orthorhombic NbRhGe (niobium rhodium germanide) in #62; r2SCAN meta-GGA; ⟨q_Bader⟩(Nb) 1.23 e; ⟨q_Bader⟩(Rh) -0.81 e; ⟨q_Bader⟩(Ge) -0.42 e
tetragonal Sr₂CuPdO₄ (strontium copper palladium oxide) in #123; r2SCAN+U; ⟨q_Bader⟩(Sr) 1.59 e; ⟨q_Bader⟩(Cu) 1.07 e; ⟨q_Bader⟩(Pd) 0.74 e; ⟨q_Bader⟩(O) -1.24 e